Relaxed structures from a DFT study of P substituting for Ru at the Σ9 (221)[1-10] symmetric tilt grain boundary in CsCl-type RuAl

They can include metastable forms and reference structures, such as a clean host or a free molecule. Learned potentials proposed many of the starting structures, and made any amorphous part.

A periodic cell (Al72PRu71), relaxed in r2SCAN with the first 21 atoms held:
144
Lattice="6.328 6.328 0 -6.328 6.328 0 0 0 24.4298" pbc="T T T"
Al 0 2.816 0
Ru -2.109 4.213 0
Ru 2.109 4.213 0
Al -4.219 5.723 0
Al 0 5.723 0
Al 4.219 5.723 0
Al -2.109 9.144 0
Al 2.109 9.144 0
Ru 0 10.541 0
Ru -4.219 7.875 1.265
Ru 0 7.875 1.265
Ru 4.219 7.875 1.265
Al -2.109 6.27 1.67
Al 2.109 6.27 1.67
Al 0 12.598 1.67
Al -2.109 6.27 22.76
Al 2.109 6.27 22.76
Al 0 12.598 22.76
Ru -4.219 7.875 23.165
Ru 0 7.875 23.165
Ru 4.219 7.875 23.165
Ru -4.218 4.906 2.185
Ru -0.001 4.91 2.188
Ru 4.22 4.91 2.188
Al -2.106 3.624 2.649
Al 2.11 3.628 2.643
Al -0.001 9.952 2.649
Ru 0.004 2.119 2.936
Ru -2.111 8.448 2.937
Ru 2.111 8.448 2.932
Al -4.218 7.008 3.678
Al -0.001 7.016 3.684
Al 4.22 7.016 3.685
Ru -2.109 5.639 4.165
Ru 2.109 5.641 4.156
Ru 0 11.968 4.164
Al 0 4.199 4.643
Al -2.109 10.528 4.643
Al 2.109 10.523 4.634
Ru -2.108 2.826 5.09
Ru 2.109 2.819 5.075
Ru -0.001 9.153 5.09
Al 2.11 7.78 5.541
Al 0 1.448 5.557
Al -2.109 7.776 5.556
Ru -4.218 6.329 6.099
Ru -0.007 6.328 6.11
Ru 4.226 6.328 6.111
Al 2.11 4.856 6.634
Al -2.119 4.896 6.676
Al 0.01 11.224 6.676
Ru -0.02 3.521 7.126
Ru -2.088 9.848 7.126
Ru 2.11 9.855 7.116
Al 2.109 2.149 7.525
Al -2.116 2.128 7.554
Al 0.007 8.456 7.554
Ru 2.109 6.954 8.007
Ru 0.02 0.713 8.063
Ru -2.13 7.041 8.064
Al -0.026 5.634 8.547
Al 4.245 5.633 8.547
Al -4.219 5.69 8.556
Ru -2.259 4.227 9.35
Ru 2.11 4.216 9.25
Ru 0.147 10.555 9.348
Al 2.109 8.914 9.423
Al -0.076 2.755 9.559
Al -2.034 9.082 9.56
Ru 0.032 7.739 10.008
Ru 4.187 7.738 10.008
Ru -4.219 7.875 9.997
Al -0.03 0.11 10.504
Al 2.109 6.336 10.536
Al -2.079 6.438 10.505
P -4.219 4.345 11.017
Ru -0.029 4.79 10.971
Ru 4.253 4.79 10.972
Ru 2.108 8.488 12.122
Ru 0 2.094 12.198
Al 2.108 3.514 12.168
Al -0.001 6.942 12.204
Al 4.217 6.941 12.204
Al -4.219 6.964 12.155
Ru -2.112 8.422 12.199
Al -2.048 3.47 12.694
Al -0.064 9.798 12.693
Ru -4.22 4.81 13.283
Ru 0.06 4.796 13.484
Ru 4.156 4.796 13.485
Al 0.002 0.009 13.876
Al -2.113 6.337 13.876
Al 2.108 6.411 13.896
Ru -4.22 7.74 14.379
Ru 0.007 7.739 14.4
Ru 4.21 7.739 14.4
Al 2.108 9.111 14.833
Al -0.013 2.704 14.864
Al -2.098 9.032 14.864
Ru 2.108 4.21 15.149
Ru -2.098 4.21 15.26
Ru -0.013 10.538 15.259
Al -4.219 5.611 15.825
Al -0.002 5.641 15.91
Al 4.22 5.641 15.91
Ru 0.009 0.687 16.374
Ru -2.119 7.015 16.375
Ru 2.109 7.042 16.371
Al 2.109 2.135 16.843
Al -2.105 2.129 16.865
Al -0.005 8.458 16.865
Ru 0.007 3.509 17.318
Ru -2.118 9.836 17.318
Ru 2.109 9.835 17.317
Al -2.109 4.885 17.791
Al 2.109 4.891 17.766
Al -0.001 11.213 17.791
Ru -4.219 6.326 18.297
Ru 0.002 6.33 18.331
Ru 4.216 6.329 18.331
Al 0.002 1.44 18.873
Al -2.112 7.768 18.873
Al 2.109 7.772 18.876
Ru -2.107 2.813 19.344
Ru 2.109 2.815 19.335
Ru -0.003 9.141 19.344
Al 0.001 4.19 19.788
Al -2.112 10.518 19.788
Al 2.109 10.524 19.784
Ru -2.11 5.635 20.271
Ru 2.108 5.634 20.267
Ru -0.001 11.963 20.271
Al -4.219 7.008 20.738
Al -0.001 7.01 20.753
Al 4.218 7.009 20.753
Ru 0.001 2.115 21.489
Ru -2.112 8.444 21.489
Ru 2.109 8.445 21.487
Al -2.11 3.621 21.781
Al 2.109 3.62 21.777
Al 0 9.949 21.782
Ru -4.219 4.906 22.241
Ru 0 4.903 22.243
Ru 4.218 4.903 22.243

A periodic cell (Al72PRu71), relaxed in r2SCAN with the first 21 atoms held:
144
Lattice="6.328 6.328 0 -6.328 6.328 0 0 0 24.4298" pbc="T T T"
Al 0 2.816 0
Ru -2.109 4.213 0
Ru 2.109 4.213 0
Al -4.219 5.723 0
Al 0 5.723 0
Al 4.219 5.723 0
Al -2.109 9.144 0
Al 2.109 9.144 0
Ru 0 10.541 0
Ru -4.219 7.875 1.265
Ru 0 7.875 1.265
Ru 4.219 7.875 1.265
Al -2.109 6.27 1.67
Al 2.109 6.27 1.67
Al 0 12.598 1.67
Al -2.109 6.27 22.76
Al 2.109 6.27 22.76
Al 0 12.598 22.76
Ru -4.219 7.875 23.165
Ru 0 7.875 23.165
Ru 4.219 7.875 23.165
Ru -4.217 4.903 2.178
Ru 0 4.904 2.181
Ru 4.218 4.902 2.178
Al -2.104 3.62 2.644
Al 2.107 3.62 2.643
Al 0.002 9.947 2.635
Ru 0.002 2.115 2.934
Ru -2.114 8.445 2.929
Ru 2.118 8.445 2.93
Al -4.215 7.006 3.681
Al 0.001 7.008 3.666
Al 4.216 7.006 3.682
Ru -2.107 5.63 4.148
Ru 2.108 5.63 4.148
Ru 0 11.965 4.125
Al 0 4.177 4.632
Al -2.107 10.527 4.619
Al 2.107 10.527 4.618
Ru -2.111 2.815 5.079
Ru 2.111 2.814 5.078
Ru 0 9.14 5.069
Al 0 1.435 5.527
Al -2.11 7.756 5.537
Al 2.111 7.756 5.537
Ru -4.226 6.319 6.104
Ru 0 6.306 6.075
Ru 4.227 6.318 6.104
Al -2.1 4.89 6.643
Al 2.101 4.89 6.643
Al 0 11.223 6.561
Ru 0.001 3.49 7.106
Ru -2.109 9.843 7.082
Ru 2.11 9.844 7.082
Al 0.001 8.422 7.499
Al -2.113 2.122 7.561
Al 2.114 2.122 7.56
Ru 0 0.679 8.023
Ru -2.084 7.036 8.039
Ru 2.086 7.035 8.039
Al -4.168 5.646 8.524
Al 0 5.611 8.498
Al 4.169 5.644 8.524
Ru -2.122 4.213 9.228
Ru 2.121 4.213 9.229
Al -2.191 9.031 9.507
Al 2.192 9.031 9.506
Al -0.001 2.707 9.559
Ru -4.231 7.708 10.027
Ru 4.231 7.707 10.027
Ru 0.001 7.807 10.005
Al 0 0.053 10.501
Al -2.099 6.373 10.522
Al 2.099 6.374 10.521
P -0.001 9.985 10.589
Ru -4.373 4.746 10.933
Ru 4.373 4.747 10.934
Ru 0.004 4.776 10.943
Al -2.139 3.495 12.028
Al 2.14 3.493 12.039
Ru -0.001 2.124 12.225
Al -4.223 6.941 12.229
Al 0 6.885 12.212
Al 4.222 6.941 12.23
Ru -2.046 8.456 12.202
Ru 2.046 8.456 12.203
Al -0.001 9.84 13.039
Ru -0.002 4.743 13.503
Ru -4.123 4.813 13.495
Ru 4.122 4.813 13.496
Al 0 0.019 13.933
Al -2.097 6.401 13.894
Al 2.096 6.402 13.895
Ru 0 7.717 14.429
Ru -4.203 7.767 14.415
Ru 4.203 7.766 14.416
Al 0 2.678 14.889
Al -2.085 9.068 14.895
Al 2.085 9.068 14.896
Ru -2.083 4.209 15.177
Ru 2.083 4.21 15.177
Ru 0 10.577 15.374
Al 0 5.631 15.926
Al -4.207 5.657 15.907
Al 4.207 5.657 15.909
Ru 0 0.696 16.409
Ru -2.106 7.026 16.395
Ru 2.106 7.027 16.395
Al -2.113 2.139 16.878
Al 2.113 2.139 16.877
Al 0 8.456 16.893
Ru -0.001 3.511 17.334
Ru -2.112 9.843 17.339
Ru 2.112 9.843 17.34
Al -2.109 4.883 17.783
Al 2.109 4.883 17.783
Al 0 11.23 17.855
Ru -4.209 6.335 18.338
Ru 0 6.327 18.344
Ru 4.209 6.334 18.339
Al 0 1.442 18.898
Al -2.109 7.778 18.892
Al 2.109 7.778 18.892
Ru -2.106 2.819 19.355
Ru 2.106 2.819 19.354
Ru 0 9.14 19.365
Al 0 4.192 19.801
Al -2.11 10.522 19.801
Al 2.11 10.523 19.802
Ru -2.11 5.636 20.276
Ru 2.109 5.636 20.276
Ru 0 11.969 20.295
Al -4.217 7.012 20.758
Al -0.001 7.007 20.762
Al 4.216 7.012 20.758
Ru 0 2.119 21.505
Ru -2.11 8.446 21.5
Ru 2.109 8.446 21.5
Al -2.11 3.624 21.788
Al 2.11 3.624 21.788
Al 0 9.952 21.793
Ru -4.217 4.905 22.249
Ru 0 4.905 22.248
Ru 4.217 4.906 22.248

A periodic cell (Al72PRu71), relaxed in r2SCAN with the first 21 atoms held:
144
Lattice="6.328 6.328 0 -6.328 6.328 0 0 0 24.4298" pbc="T T T"
Al 0 2.816 0
Ru -2.109 4.213 0
Ru 2.109 4.213 0
Al -4.219 5.723 0
Al 0 5.723 0
Al 4.219 5.723 0
Al -2.109 9.144 0
Al 2.109 9.144 0
Ru 0 10.541 0
Ru -4.219 7.875 1.265
Ru 0 7.875 1.265
Ru 4.219 7.875 1.265
Al -2.109 6.27 1.67
Al 2.109 6.27 1.67
Al 0 12.598 1.67
Al -2.109 6.27 22.76
Al 2.109 6.27 22.76
Al 0 12.598 22.76
Ru -4.219 7.875 23.165
Ru 0 7.875 23.165
Ru 4.219 7.875 23.165
Ru -4.217 4.902 2.178
Ru 0.001 4.898 2.179
Ru 4.219 4.902 2.179
Al -2.109 3.621 2.639
Al 2.112 3.62 2.638
Al 0.002 9.953 2.63
Ru 0.001 2.119 2.922
Ru -2.106 8.443 2.92
Ru 2.111 8.442 2.921
Al -4.217 6.999 3.678
Al 0.001 6.991 3.674
Al 4.218 6.999 3.679
Ru -2.109 5.625 4.146
Ru 2.11 5.625 4.146
Ru 0 11.964 4.131
Al 0 4.19 4.635
Al -2.111 10.52 4.624
Al 2.112 10.52 4.624
Ru 0 9.129 5.05
Ru -2.102 2.807 5.068
Ru 2.103 2.807 5.067
Al 0.001 1.429 5.539
Al -2.106 7.767 5.515
Al 2.107 7.767 5.513
Ru -4.21 6.319 6.1
Ru 0.001 6.322 6.109
Ru 4.211 6.32 6.102
Al 0.001 11.214 6.54
Al -2.105 4.854 6.633
Al 2.107 4.853 6.632
Ru 0.001 3.501 7.101
Ru -2.104 9.813 7.078
Ru 2.107 9.812 7.078
Al -2.094 2.13 7.55
Al 2.095 2.128 7.549
Al 0 8.423 7.525
Ru 0 0.65 8.019
Ru -2.12 6.996 8.019
Ru 2.121 6.996 8.017
Al 0 5.643 8.526
Al -4.203 5.608 8.553
Al 4.204 5.607 8.556
Ru 0.001 10.5 9.049
Ru -2.068 4.211 9.244
Ru 2.07 4.212 9.242
Al 0.001 2.652 9.515
Al -2.143 9.045 9.474
Al 2.144 9.045 9.475
Ru -4.186 7.741 10.017
Ru 4.187 7.74 10.016
Al 0.001 0.041 10.482
Al -2.137 6.342 10.526
Al 2.137 6.342 10.525
Ru 0.003 4.735 10.926
P -0.001 9.315 10.933
Ru -4.314 4.751 10.978
Ru 4.32 4.751 10.98
Al -2.158 3.502 12.142
Al 2.158 3.501 12.14
Al 0 6.894 12.064
Ru -1.957 8.494 12.148
Ru 1.956 8.495 12.148
Ru 0 2.127 12.203
Al -4.233 6.935 12.207
Al 4.233 6.936 12.207
Al 0 9.958 13.159
Ru -4.114 4.84 13.523
Ru 0 4.78 13.478
Ru 4.114 4.841 13.523
Al 0 0.052 13.941
Al -2.08 6.422 13.884
Al 2.08 6.422 13.885
Ru 0 7.727 14.366
Ru -4.193 7.79 14.389
Ru 4.194 7.789 14.389
Al -0.001 2.713 14.864
Al -2.071 9.084 14.903
Al 2.071 9.083 14.904
Ru -2.092 4.226 15.179
Ru 2.091 4.225 15.178
Ru 0 10.614 15.43
Al -4.204 5.693 15.925
Al 0 5.652 15.909
Al 4.204 5.693 15.926
Ru 0 0.732 16.404
Ru -2.101 7.045 16.386
Ru 2.101 7.045 16.386
Al -2.118 2.158 16.869
Al 2.118 2.158 16.869
Al 0 8.461 16.876
Ru 0 3.528 17.328
Ru -2.11 9.862 17.343
Ru 2.11 9.862 17.343
Al -2.109 4.901 17.784
Al 2.109 4.901 17.783
Al 0 11.262 17.878
Ru 0 6.341 18.337
Ru -4.208 6.355 18.345
Ru 4.209 6.355 18.345
Al 0 1.457 18.897
Al -2.108 7.79 18.888
Al 2.108 7.789 18.888
Ru -2.105 2.832 19.353
Ru 2.105 2.832 19.354
Ru 0 9.151 19.361
Al -0.001 4.205 19.797
Al -2.109 10.535 19.801
Al 2.109 10.535 19.802
Ru -2.109 5.647 20.276
Ru 2.108 5.645 20.276
Ru 0 11.981 20.302
Al -4.216 7.023 20.759
Al 0 7.017 20.758
Al 4.215 7.022 20.759
Ru 0 2.128 21.507
Ru -2.109 8.453 21.501
Ru 2.109 8.452 21.5
Al -2.111 3.628 21.787
Al 2.11 3.629 21.788
Al 0 9.955 21.791
Ru -4.217 4.91 22.248
Ru -0.001 4.91 22.245
Ru 4.217 4.909 22.247

A periodic cell (Al72PRu71), relaxed in r2SCAN with the first 21 atoms held:
144
Lattice="6.328 6.328 0 -6.328 6.328 0 0 0 24.4298" pbc="T T T"
Al 0 2.816 0
Ru -2.109 4.213 0
Ru 2.109 4.213 0
Al -4.219 5.723 0
Al 0 5.723 0
Al 4.219 5.723 0
Al -2.109 9.144 0
Al 2.109 9.144 0
Ru 0 10.541 0
Ru -4.219 7.875 1.265
Ru 0 7.875 1.265
Ru 4.219 7.875 1.265
Al -2.109 6.27 1.67
Al 2.109 6.27 1.67
Al 0 12.598 1.67
Al -2.109 6.27 22.76
Al 2.109 6.27 22.76
Al 0 12.598 22.76
Ru -4.219 7.875 23.165
Ru 0 7.875 23.165
Ru 4.219 7.875 23.165
Ru -4.212 4.902 2.171
Ru 0.011 4.902 2.17
Ru 4.229 4.898 2.174
Al -2.095 3.624 2.614
Al 2.123 3.626 2.628
Al 0.013 9.95 2.63
Ru 0.023 2.116 2.915
Ru -2.098 8.446 2.912
Ru 2.123 8.446 2.915
Al -4.205 6.999 3.674
Al 0.022 7.006 3.663
Al 4.24 6.997 3.651
Ru -2.091 5.642 4.102
Ru 2.131 5.63 4.138
Ru 0.018 11.955 4.139
Al -4.199 4.198 4.603
Al 0.024 4.195 4.601
Al -2.087 10.507 4.619
Ru -2.084 2.805 5.024
Ru 2.139 2.811 5.05
Ru 0.019 9.14 5.056
Al 0.028 1.433 5.518
Al -2.086 7.755 5.525
Al 2.137 7.772 5.51
Ru -4.201 6.322 6.096
Ru 0.037 6.332 6.075
Ru 4.252 6.311 6.058
Al -2.074 4.916 6.487
Al 2.148 4.874 6.617
Al 0.026 11.202 6.626
Ru 0.037 3.506 7.033
Ru 2.138 9.846 7.044
Ru -2.072 9.815 7.082
Al -2.072 2.099 7.464
Al -4.184 8.445 7.527
Al 0.035 8.456 7.54
Ru 0.04 0.677 8.022
Ru -2.088 7.005 8.021
Ru 2.154 7.026 7.996
Al 0.069 5.63 8.503
Al 4.264 5.591 8.474
Al -4.208 5.608 8.575
Ru -2.071 4.223 8.928
Ru 2.168 4.171 9.162
Ru 0.051 10.528 9.222
Al 0.086 2.74 9.446
Al 2.119 9.084 9.447
Al -2.065 9.048 9.563
Ru -4.205 7.734 10.018
Ru 0.049 7.74 10.029
Ru 4.242 7.745 9.963
Al 2.127 6.348 10.396
Al 0.001 0.022 10.52
Al -2.067 6.361 10.473
Ru 0.039 4.803 10.946
P -1.885 3.473 10.977
Ru 4.169 4.822 10.956
Ru -3.972 4.68 11.104
Al 0.033 9.861 11.868
Ru -0.183 2.204 12.193
Al -0.047 6.947 12.237
Al 4.153 6.944 12.222
Al -4.216 6.953 12.211
Ru -2.097 8.452 12.221
Al 2.067 3.496 12.297
Al -2.306 3.49 13.218
Ru 0.016 4.842 13.504
Ru 4.189 4.796 13.491
Ru -4.413 4.853 13.564
Al -0.085 0.109 13.91
Al -2.149 6.346 13.965
Al 2.063 6.331 14.031
Ru -4.284 7.763 14.405
Ru 4.141 7.699 14.471
Ru -0.03 7.776 14.45
Al -0.078 2.764 14.909
Al -2.176 9.037 14.875
Al 2.087 9.072 15.006
Ru -0.055 10.511 15.172
Ru 2.078 4.176 15.267
Ru -2.166 4.264 15.448
Al -0.022 5.65 15.932
Al 4.174 5.598 15.95
Al -4.269 5.675 15.974
Ru -0.044 0.704 16.405
Ru -2.143 7.04 16.424
Ru 2.075 7.022 16.453
Al 2.067 2.126 16.899
Al -0.025 8.472 16.918
Al 4.183 8.46 16.937
Ru -0.033 3.511 17.366
Ru -2.14 9.827 17.353
Ru 2.073 9.855 17.395
Al 2.079 4.873 17.82
Al -0.038 11.217 17.799
Al -2.136 4.921 17.895
Ru -4.255 6.339 18.372
Ru -0.021 6.337 18.361
Ru 4.194 6.326 18.36
Al -0.028 1.449 18.907
Al -2.134 7.769 18.916
Al 2.084 7.779 18.93
Ru -2.136 2.816 19.392
Ru 2.089 2.816 19.378
Ru -0.029 9.152 19.38
Al -0.022 4.194 19.816
Al 4.194 4.194 19.811
Al 2.086 10.529 19.834
Ru -2.129 5.644 20.315
Ru 2.088 5.635 20.294
Ru -0.022 11.964 20.29
Al -4.243 7.011 20.775
Al -0.019 7.013 20.77
Al 4.199 7.005 20.771
Ru -0.016 2.122 21.514
Ru 2.093 8.448 21.518
Ru -2.125 8.452 21.521
Al -2.122 3.627 21.809
Al 2.094 3.626 21.801
Al -0.013 9.956 21.804
Ru -4.229 4.905 22.26
Ru -0.008 4.905 22.255
Ru 4.208 4.903 22.254

A slab (Al72PRu71, net moment 3.5 μB), relaxed in r2SCAN with the first 21 atoms held:
144
Lattice="6.328 6.328 0 -6.328 6.328 0 0 0 36.23" pbc="T T F"
Al -2.109 6.254 15.664
Al 2.109 6.254 15.664
Al 0 12.582 15.664
Ru -4.219 7.867 16.067
Ru 0 7.867 16.067
Ru 4.219 7.867 16.067
Ru -2.109 4.2 17.331
Ru 2.109 4.2 17.331
Al -4.219 5.71 17.33
Al 0 5.71 17.33
Al 4.219 5.71 17.33
Ru 0 10.528 17.331
Al 0 2.807 17.37
Al -2.109 9.135 17.37
Al 2.109 9.135 17.37
Ru -4.219 7.859 18.601
Ru 0 7.859 18.601
Ru 4.219 7.859 18.601
Al -2.109 6.256 18.995
Al 2.109 6.256 18.995
Al 0 12.584 18.995
P -2.112 3.603 6.13
Ru -4.078 4.849 6.311
Ru -0.146 4.849 6.31
Ru 4.217 5.011 6.491
Al 0.074 0.082 6.785
Al 2.032 6.409 6.785
Al -2.111 6.32 6.872
Ru 4.218 7.783 7.118
Ru -4.191 7.708 7.253
Ru -0.031 7.707 7.254
Al 0.04 2.794 7.785
Al -2.111 9.037 7.788
Al 2.066 9.121 7.784
Ru 2.17 4.21 8.035
Ru -0.063 10.537 8.034
Ru -2.111 4.177 8.315
Al -4.233 5.6 8.726
Al 0.011 5.6 8.725
Al 4.218 5.667 8.842
Ru 0.01 0.706 9.242
Ru 2.097 7.033 9.242
Ru -2.11 6.995 9.306
Al 2.116 2.123 9.721
Al 4.218 8.413 9.729
Al -0.009 8.451 9.721
Ru 0.007 3.5 10.222
Ru -2.11 9.831 10.21
Ru 2.1 9.828 10.223
Al 2.113 4.889 10.653
Al -0.005 11.217 10.653
Al -2.11 4.895 10.777
Ru -4.229 6.325 11.188
Ru 0.01 6.325 11.188
Ru 4.218 6.328 11.225
Al 0.003 1.431 11.765
Al -2.11 7.759 11.782
Al 2.105 7.759 11.766
Ru -2.11 2.799 12.242
Ru 2.113 2.816 12.229
Ru -0.006 9.144 12.229
Al -0.001 4.191 12.688
Al -2.111 10.516 12.683
Al 2.108 10.519 12.688
Ru -2.11 5.637 13.192
Ru 2.108 5.628 13.165
Ru -0.001 11.956 13.166
Al -4.224 7.006 13.632
Al 0.003 7.006 13.632
Al 4.217 7.001 13.652
Ru 0.004 2.107 14.395
Ru -2.109 8.436 14.403
Ru 2.105 8.435 14.396
Al -2.109 3.609 14.678
Al 2.109 3.611 14.674
Al 0.001 9.939 14.674
Ru -4.22 4.897 15.14
Ru 0.001 4.896 15.14
Ru 4.219 4.893 15.141
Ru -4.219 4.889 19.52
Ru 0.001 4.89 19.517
Ru 4.218 4.891 19.517
Al -2.109 3.606 19.983
Al 2.11 3.607 19.989
Al 0 9.933 19.983
Ru 0.003 2.098 20.282
Ru -2.113 8.427 20.283
Ru 2.11 8.425 20.284
Al -4.219 6.992 21.026
Al -0.001 6.99 21.029
Al 4.219 6.99 21.03
Ru -2.111 5.624 21.487
Ru 2.109 5.627 21.49
Ru 0 11.952 21.487
Al 0.001 4.185 21.971
Al -2.111 10.513 21.971
Al 2.109 10.51 21.983
Ru -2.109 2.797 22.422
Ru 2.109 2.798 22.431
Ru 0 9.126 22.422
Al -0.003 1.422 22.907
Al -2.107 7.75 22.906
Al 2.11 7.756 22.916
Ru -4.219 6.324 23.464
Ru 0.002 6.316 23.473
Ru 4.216 6.316 23.473
Al -2.114 4.889 23.946
Al 0.005 11.217 23.946
Al 2.109 4.885 23.958
Ru 0 3.504 24.434
Ru -2.109 9.832 24.435
Ru 2.109 9.838 24.47
Al -2.111 2.11 24.91
Al 2.109 2.109 24.928
Al 0.002 8.438 24.91
Ru 0.006 0.676 25.423
Ru -2.115 7.003 25.423
Ru 2.11 7.002 25.434
Al -4.219 5.617 25.947
Al 0.002 5.587 25.968
Al 4.217 5.586 25.969
Ru 2.109 4.208 26.439
Ru -2.126 4.224 26.451
Ru 0.017 10.552 26.452
Al -0.009 2.781 26.887
Al -2.101 9.109 26.886
Al 2.11 9.128 26.946
Ru -4.219 7.708 27.419
Ru 0.02 7.712 27.353
Ru 4.199 7.711 27.353
Al -0.018 0.028 27.901
Al 2.109 6.283 27.941
Al -2.092 6.357 27.9
Ru -0.061 4.871 28.477
Ru 4.279 4.869 28.479
Al -2.176 3.449 28.843
Al 0.068 9.777 28.843
Al 2.108 3.572 28.89
Ru -0.018 2.158 29.353
Ru 2.11 8.351 29.389
Ru -2.091 8.487 29.352
Al -0.06 7.038 29.729
Al 4.279 7.037 29.729
Al -4.219 7.369 29.841

A slab (Al72PRu71, net moment 5.5 μB), relaxed in r2SCAN with the first 21 atoms held:
144
Lattice="6.328 6.328 0 -6.328 6.328 0 0 0 36.23" pbc="T T F"
Al -2.109 6.254 15.664
Al 2.109 6.254 15.664
Al 0 12.582 15.664
Ru -4.219 7.867 16.067
Ru 0 7.867 16.067
Ru 4.219 7.867 16.067
Ru -2.109 4.2 17.331
Ru 2.109 4.2 17.331
Al -4.219 5.71 17.33
Al 0 5.71 17.33
Al 4.219 5.71 17.33
Ru 0 10.528 17.331
Al 0 2.807 17.37
Al -2.109 9.135 17.37
Al 2.109 9.135 17.37
Ru -4.219 7.859 18.601
Ru 0 7.859 18.601
Ru 4.219 7.859 18.601
Al -2.109 6.256 18.995
Al 2.109 6.256 18.995
Al 0 12.584 18.995
Ru -0.021 5.009 6.516
Ru 4.237 5.009 6.515
Al 2.109 6.485 6.796
Al -6.231 6.372 6.854
Al -2.208 6.372 6.855
Ru -0.024 7.677 7.27
Ru 4.241 7.677 7.27
Ru -4.219 7.759 7.276
Al 2.108 9.146 7.725
Al 0.01 2.722 7.784
Al -2.12 9.05 7.784
Ru 2.109 4.262 8.026
Ru -2.026 4.173 8.106
Ru -0.085 10.502 8.105
Al -4.219 5.561 8.654
Al 0.002 5.668 8.875
Al 4.215 5.668 8.874
Ru 0.035 0.672 9.292
Ru -2.145 6.999 9.292
Ru 2.109 7.041 9.262
Al 2.109 2.136 9.731
Al -0.012 8.425 9.75
Al 4.229 8.424 9.751
Ru 0.007 3.498 10.221
Ru -2.118 9.826 10.22
Ru 2.109 9.831 10.173
Al -2.11 4.866 10.678
Al 2.109 4.895 10.673
Al 0.001 11.195 10.678
Ru -4.219 6.312 11.166
Ru 0 6.322 11.247
Ru 4.219 6.322 11.247
Al 0.005 1.433 11.778
Al -2.114 7.761 11.779
Al 2.109 7.772 11.765
Ru -2.107 2.81 12.238
Ru 2.109 2.815 12.227
Ru -0.003 9.138 12.237
Al 0.001 4.179 12.693
Al -2.111 10.507 12.693
Al 2.109 10.515 12.667
Ru -2.114 5.629 13.168
Ru 2.108 5.636 13.168
Ru 0.002 11.957 13.168
Al -4.219 7.001 13.621
Al -0.002 7.011 13.659
Al 4.22 7.011 13.658
Ru 0.011 2.107 14.399
Ru -2.119 8.435 14.399
Ru 2.11 8.44 14.399
Al -2.106 3.611 14.676
Al 2.11 3.615 14.673
Al -0.002 9.939 14.676
Ru -4.219 4.897 15.135
Ru 0 4.896 15.142
Ru 4.219 4.896 15.143
Ru -4.219 4.889 19.519
Ru 0 4.89 19.519
Ru 4.218 4.89 19.519
Al -2.11 3.606 19.984
Al 2.109 3.606 19.984
Al 0 9.934 19.984
Ru -0.002 2.099 20.28
Ru -2.111 8.427 20.28
Ru 2.108 8.424 20.281
Al -4.22 6.993 21.02
Al -0.003 6.99 21.029
Al 4.218 6.99 21.03
Ru -2.111 5.623 21.49
Ru 2.107 5.625 21.489
Ru -0.002 11.951 21.491
Al -0.003 4.187 21.976
Al -2.11 10.514 21.976
Al 2.108 10.51 21.978
Ru -2.111 2.797 22.425
Ru 2.108 2.801 22.424
Ru -0.001 9.125 22.425
Al -0.002 1.427 22.9
Al -2.11 7.755 22.9
Al 2.108 7.751 22.908
Ru -4.22 6.324 23.453
Ru -0.003 6.319 23.476
Ru 4.218 6.319 23.476
Al -2.115 4.884 23.96
Al 2.107 4.887 23.955
Al 0.002 11.212 23.961
Ru -0.004 3.505 24.443
Ru -2.109 9.833 24.443
Ru 2.108 9.826 24.45
Al -2.115 2.121 24.925
Al 2.107 2.108 24.918
Al 0.002 8.45 24.925
Ru -0.011 0.686 25.412
Ru -2.101 7.015 25.411
Ru 2.107 7.01 25.421
Al -4.221 5.61 25.895
Al -0.004 5.588 25.974
Al 4.219 5.588 25.974
Ru 2.107 4.199 26.433
Ru -2.125 4.223 26.467
Ru 0.012 10.551 26.468
Al 0.001 2.778 26.904
Al -2.115 9.106 26.904
Al 2.107 9.123 26.926
Ru -4.22 7.681 27.378
Ru 0.02 7.722 27.39
Ru 4.194 7.721 27.39
Al -2.079 6.339 27.903
Al 2.107 6.285 27.881
Al 6.293 6.339 27.904
Ru -4.22 4.947 28.506
Ru 0.01 4.876 28.49
Ru 4.205 4.876 28.49
Al -2.089 3.481 28.878
Al 2.108 3.466 28.87
Al -0.024 9.809 28.879
Ru 0.001 2.116 29.378
Ru -2.115 8.442 29.378
Ru 2.108 8.427 29.469
Al -0.04 7.04 29.755
Al 4.256 7.04 29.756
Al -4.222 7.128 29.784
P 2.114 10.363 30.52
